Computed values

Calculations on VW2Si6 (Fmmm) with SevenNet-l3i5 (machine-learned potential) yield a formation energy of -0.38 eV/atom. Calculations on Fe2TiO4 (Fd-3m) with DFT (PBEsol) yield a formation energy of -1.86 eV/atom. In the lab, it shows a formation enthalpy of -1493.8 kJ/mol (ulvöspinel, 298.15 K). Calculations on Ba2ZrSnO6 (P4/mmm) with DFT-LDA (remark: doubtful: it includes the strain energy of another functional's geometry) yield a formation energy of -3.13 eV/atom. Calculations on GaInS2 (P6_3mc, #186) with DFT-LDA yield a formation energy of -0.73 eV/atom. Calculations on Ga8SSe7 (Pm, #6) with DFT-LDA yield a formation energy of -0.59 eV/atom. With LAK, we obtain for Cu2Ge2La (I4/mmm, #139) (remark: doubtful: it includes the strain energy of another functional's geometry) a formation energy of -0.55 eV/atom. With DFT (PBEsol), we obtain for O6PbSrZr2 (R3m, #160) a formation energy of -2.97 eV/atom. With PBE+D3(BJ), we obtain for zinc silicon nitride (P-6m2, #187) a formation energy of 0.39 eV/atom. With PET-MAD-S 1.6 (machine-learned potential), we obtain for antiperovskite CInY3 a formation energy of -0.72 eV/atom. With DFT (PBEsol), we obtain for manganese aluminate spinel (remark: not the ground state) a formation energy of -2.64 eV/atom. Measurements on MnAl2O4 (Fd-3m) find a formation enthalpy of -2100.4 kJ/mol (cubic, 298 K). With PBE+U, we obtain for F2K3O3V (Fmm2, #42) a formation energy of -2.63 eV/atom. Calculations on GeNi4Si3 (Pm, #6) with r2SCAN meta-GGA (remark: doubtful: it includes the strain energy of another functional's geometry) yield a formation energy of -0.41 eV/atom.